Simulation summary

When a two-dimensional structure of GeSe is calculated with DFT-LDA, the electron affinity χ is 3.6 eV.